intermetallic TiMn [Pm$\bar{3}$m, #221] / r2SCAN / ρ 6.14 g/cm³ / energy relative to competing phases -21 meV/atom / E$_{coh}$ 4.08 eV per atom / DOS(E$_{F}$) 0.87 per eV per atom
Al$_{4}$SbAs$_{3}$ [P$\bar{4}$3m, #215] / r2SCAN+rVV10 / ρ 3.89 g/cm³ / energy relative to competing phases 30 meV/atom / E$_{coh}$ 3.85 eV per atom
intermetallic BaPd$_{8}$Bi$_{24}$ [Pm$\bar{3}$, #200] / r2SCAN+rVV10 / ρ 10.35 g/cm³ / E$_{coh}$ 3.21 eV per atom / DOS(E$_{F}$) 0.542 per eV per atom
Zr$_{3}$ScC$_{3}$Br$_{2}$ [P2/m, #10] / r2SCAN / ρ 5.56 g/cm³ / energy relative to competing phases -1 meV/atom / E$_{coh}$ 6.46 eV per atom / DOS(E$_{F}$) 0.11 per eV per atom
CsTi3Bi3 [C2/m], no spin / r2SCAN+rVV10 / ρ 7.74 g/cm³ / E$_{coh}$ 3.69 eV per atom / DOS(E$_{F}$) 0.938 per eV per atom
scandium titanium nitride (ScTi$_{8}$N$_{11}$) [C2/m, #12] / r2SCAN / ρ 4.53 g/cm³ / energy relative to competing phases 83 meV/atom / E$_{coh}$ 6.43 eV per atom / DOS(E$_{F}$) 0.30 per eV per atom
magnesium zirconium nitride (Mg$_{2}$ZrN$_{2}$) [P$\bar{3}$m1, #164] / r2SCAN+rVV10 / ρ 4.11 g/cm³ / energy relative to competing phases 96 meV/atom / E$_{coh}$ 5.08 eV per atom / DOS(E$_{F}$) 0.24 per eV per atom
lanthanum cobalt silicide (LaCo$_{2}$Si$_{2}$) [P2$_{1}$/c, #14] / r2SCAN / ρ 6.25 g/cm³ / energy relative to competing phases 17 meV/atom / E$_{coh}$ 5.18 eV per atom / DOS(E$_{F}$) 0.37 per eV per atom
Mg2Pd6Si [Fm-3m] / r2SCAN / ρ 8.22 g/cm³ / energy relative to competing phases 69 meV/atom / E$_{coh}$ 4.21 eV per atom / DOS(E$_{F}$) 0.16 per eV per atom
tungsten germanide (W$_{4}$Ge) [P4/nmm, #129] / r2SCAN / ρ 17.19 g/cm³ / E$_{coh}$ 7.10 eV per atom / DOS(E$_{F}$) 0.22 per eV per atom
N3S3F3 [R-3] / r2SCAN+rVV10 / ρ 2.42 g/cm³ / energy relative to competing phases 392 meV/atom / E$_{coh}$ 3.31 eV per atom [observed: N3S3F3 (P-421c): density = 2.326 g/cm³]
copper vanadium iodide (Cu$_{2}$VI$_{5}$) [Cm, #8] / r2SCAN / ρ 5.37 g/cm³ / energy relative to competing phases 33 meV/atom / E$_{coh}$ 2.78 eV per atom / DOS(E$_{F}$) 0.61 per eV per atom
W7Mo [R-3m] / r2SCAN / ρ 18.08 g/cm³ / energy relative to competing phases -1 meV/atom / E$_{coh}$ 7.68 eV per atom / DOS(E$_{F}$) 0.37 per eV per atom
Mn2Co6Al7Pb [P4/nmm] / r2SCAN / ρ 6.74 g/cm³ / energy relative to competing phases 68 meV/atom / E$_{coh}$ 4.31 eV per atom / DOS(E$_{F}$) 0.33 per eV per atom
cesium titanium iridium antimonide (CsTi$_{2}$Ir$_{8}$Sb$_{2}$) [P4/mmm, #123] / r2SCAN / ρ 13.24 g/cm³ / energy relative to competing phases 27 meV/atom / E$_{coh}$ 6.15 eV per atom / DOS(E$_{F}$) 0.68 per eV per atom
lanthanum beryllium oxide (La$_{2}$Be$_{2}$O$_{5}$) [C2/c, #15] / r2SCAN / ρ 6.06 g/cm³ / energy relative to competing phases 11 meV/atom / E$_{coh}$ 6.64 eV per atom [observed: density = 6.061 g/cm³ (monoclinic, single crystal)]
tungsten sulfide (W$_{3}$S$_{11}$) [P2$_{1}$/m, #11] / r2SCAN+rVV10 / ρ 4.40 g/cm³ / energy relative to competing phases 278 meV/atom / E$_{coh}$ 4.53 eV per atom
niobium iron silicide (Nb$_{8}$Fe$_{13}$Si$_{3}$) [P$\bar{3}$m1, #164] / r2SCAN / ρ 7.97 g/cm³ / energy relative to competing phases 1 meV/atom / E$_{coh}$ 5.52 eV per atom / DOS(E$_{F}$) 0.93 per eV per atom
tungsten molybdenum gold silicide (W$_{2}$MoAu$_{2}$Si$_{5}$) [Pmmn, #59] / r2SCAN / ρ 11.42 g/cm³ / energy relative to competing phases 40 meV/atom / E$_{coh}$ 5.42 eV per atom / DOS(E$_{F}$) 0.18 per eV per atom
KLaNb4O12 [Pmn21] / r2SCAN / ρ 5.14 g/cm³ / energy relative to competing phases -1 meV/atom / E$_{coh}$ 6.64 eV per atom
La$_{7}$CsGe$_{3}$Te$_{5}$ [P2$_{1}$/m, #11] / r2SCAN / ρ 5.73 g/cm³ / energy relative to competing phases 11 meV/atom / E$_{coh}$ 4.75 eV per atom
chromium niobium sulfide (Cr$_{3}$Nb$_{9}$S$_{16}$) [C2/m, #12] / r2SCAN / ρ 5.06 g/cm³ / energy relative to competing phases 76 meV/atom / E$_{coh}$ 5.32 eV per atom / DOS(E$_{F}$) 0.31 per eV per atom
BaSm63 [Fm-3m] / r2SCAN / ρ 7.29 g/cm³ / DOS(E$_{F}$) 1.26 per eV per atom
lithium nickel germanide (Li$_{2}$NiGe) [F$\bar{4}$3m, #216] / r2SCAN / ρ 5.00 g/cm³ / energy relative to competing phases 23 meV/atom / E$_{coh}$ 3.27 eV per atom / DOS(E$_{F}$) 0.41 per eV per atom
nickel tin antimonide (Ni$_{6}$SnSb) [P4/mmm, #123] / r2SCAN / ρ 9.81 g/cm³ / energy relative to competing phases 13 meV/atom / E$_{coh}$ 4.33 eV per atom / DOS(E$_{F}$) 0.45 per eV per atom
intermetallic Cs$_{2}$Zn$_{13}$Al$_{2}$ [P321, #150] / r2SCAN+rVV10 / ρ 5.17 g/cm³ / E$_{coh}$ 1.80 eV per atom / DOS(E$_{F}$) 0.312 per eV per atom
intermetallic CsBa$_{4}$Sn$_{4}$ [Pmmn, #59] / r2SCAN+rVV10 / ρ 4.70 g/cm³ / energy relative to competing phases 28 meV/atom / E$_{coh}$ 3.36 eV per atom / DOS(E$_{F}$) 0.38 per eV per atom
UOTe [P4/nmm, #129] / r2SCAN+rVV10 / ρ 10.44 g/cm³ / energy relative to competing phases -40 meV/atom / E$_{coh}$ 6.20 eV per atom / DOS(E$_{F}$) 0.17 per eV per atom [observed: density = 10.55 g/cm³ (tetragonal)]
Zr$_{8}$Ni$_{3}$N$_{8}$S$_{8}$ [R$\bar{3}$m, #166] / r2SCAN / ρ 5.26 g/cm³ / E$_{coh}$ 6.00 eV per atom / DOS(E$_{F}$) 0.275 per eV per atom
Mg$_{2}$As$_{2}$O$_{7}$ [P2$_{1}$/c, #14] / r2SCAN / ρ 3.88 g/cm³ / E$_{coh}$ 4.69 eV per atom [observed: Mg2As2O7 (thortveitite type, C2/m): density = 3.982 g/cm³ (directly measured density)]
PbLi$_{2}$GeTe$_{4}$ [I$\bar{4}$2m, #121] / r2SCAN+rVV10 / ρ 5.69 g/cm³ / E$_{coh}$ 3.10 eV per atom
barium hafnium selenide (BaHfSe$_{3}$) [Pnma, #62] / r2SCAN / ρ 6.66 g/cm³ / energy relative to competing phases -21 meV/atom / E$_{coh}$ 5.14 eV per atom